Compound  Space group  Theory  Volume per atom [Å^3/atom]
ScZnSe2  P4/mmm, No. 123  PET-OMat-S (machine-learned potential)  20.7
Ga4AsPSb2  I-4, No. 82  LDA  24.2